{"formula": "As2KO6Rb", "sg": "C2/c", "xc": "r²SCAN with spin–orbit coupling", "VB spin splitting [meV]": 0.00, "spin-splitting coefficient αVB [eV Å]": 0.00, "spin splitting of the conduction band [meV]": 0.00, "conduction-band spin-splitting coefficient α [eV Å]": 0.00}
{"formula": "La2TiPdAs2O2", "sg": "P-4m2", "xc": "r²SCAN with spin–orbit coupling", "VB spin splitting [meV]": 19, "spin-splitting coefficient αVB [eV Å]": 0.50, "spin splitting of the conduction band [meV]": 8}
{"formula": "Ba2Li3N4Ta", "sg": "C2/c", "xc": "r²SCAN with spin–orbit coupling", "VB spin splitting [meV]": 0.00, "spin-splitting coefficient αVB [eV Å]": 0.00, "spin splitting of the conduction band [meV]": 0.00, "conduction-band spin-splitting coefficient α [eV Å]": 0.00}
{"formula": "H2IKS", "sg": "Pmma", "xc": "r²SCAN with spin–orbit coupling", "VB spin splitting [meV]": 0.00, "spin-splitting coefficient αVB [eV Å]": 0.00, "spin splitting of the conduction band [meV]": 0.00, "conduction-band spin-splitting coefficient α [eV Å]": 0.00}
{"formula": "B2BaO8Si2", "sg": "Pnma", "xc": "r²SCAN with spin–orbit coupling", "VB spin splitting [meV]": 0.00, "spin-splitting coefficient αVB [eV Å]": 0.00, "spin splitting of the conduction band [meV]": 0.00, "conduction-band spin-splitting coefficient α [eV Å]": 0.00}
{"formula": "C12H8O4", "sg": "P-1", "xc": "r²SCAN with spin–orbit coupling", "VB spin splitting [meV]": 0.00, "spin-splitting coefficient αVB [eV Å]": 0.00, "spin splitting of the conduction band [meV]": 0.00, "conduction-band spin-splitting coefficient α [eV Å]": 0.00}
{"formula": "Cs2O8W", "sg": "P21/c", "xc": "r²SCAN with spin–orbit coupling", "VB spin splitting [meV]": 0.00, "spin-splitting coefficient αVB [eV Å]": 0.00, "spin splitting of the conduction band [meV]": 0.00, "conduction-band spin-splitting coefficient α [eV Å]": 0.00}
{"formula": "BiGaIn2S6", "sg": "P21/m", "xc": "r²SCAN with spin–orbit coupling", "VB spin splitting [meV]": 0.00, "spin-splitting coefficient αVB [eV Å]": 0.00, "spin splitting of the conduction band [meV]": 0.00, "conduction-band spin-splitting coefficient α [eV Å]": 0.00}
{"formula": "AgLiSe4Y2", "sg": "P2/m", "xc": "r²SCAN with spin–orbit coupling", "VB spin splitting [meV]": 0.00, "spin-splitting coefficient αVB [eV Å]": 0.00, "spin splitting of the conduction band [meV]": 0.00, "conduction-band spin-splitting coefficient α [eV Å]": 0.00}
{"formula": "BaLi2S2", "sg": "I4/mmm", "xc": "r²SCAN with spin–orbit coupling", "VB spin splitting [meV]": 0.00, "spin-splitting coefficient αVB [eV Å]": 0.00, "spin splitting of the conduction band [meV]": 0.00, "conduction-band spin-splitting coefficient α [eV Å]": 0.00}
{"formula": "Br6Cs2InTl", "sg": "Fm-3m", "xc": "r²SCAN with spin–orbit coupling", "VB spin splitting [meV]": 0.00, "spin-splitting coefficient αVB [eV Å]": 0.00, "spin splitting of the conduction band [meV]": 0.00, "conduction-band spin-splitting coefficient α [eV Å]": 0.00}
{"formula": "CaO4Sr3", "sg": "Cmmm", "xc": "r²SCAN with spin–orbit coupling", "VB spin splitting [meV]": 0.00, "spin-splitting coefficient αVB [eV Å]": 0.00, "spin splitting of the conduction band [meV]": 0.00, "conduction-band spin-splitting coefficient α [eV Å]": 0.00}
{"formula": "AuBrF6", "sg": "P21", "xc": "r²SCAN with spin–orbit coupling", "VB spin splitting [meV]": 80, "spin splitting of the conduction band [meV]": 0.00}
{"formula": "Ca3Fr4H10", "sg": "I4/mmm", "xc": "r²SCAN with spin–orbit coupling", "VB spin splitting [meV]": 0.00, "spin-splitting coefficient αVB [eV Å]": 0.00, "spin splitting of the conduction band [meV]": 0.00, "conduction-band spin-splitting coefficient α [eV Å]": 0.00}
{"formula": "Li2TaNbO6", "sg": "R3", "xc": "r²SCAN with spin–orbit coupling", "VB spin splitting [meV]": 26, "spin splitting of the conduction band [meV]": 85, "conduction-band spin-splitting coefficient α [eV Å]": 0.23}
{"formula": "Y2H2Br3Cl", "sg": "P3m1", "xc": "r²SCAN with spin–orbit coupling", "VB spin splitting [meV]": 15, "spin-splitting coefficient αVB [eV Å]": 0.12, "spin splitting of the conduction band [meV]": 5}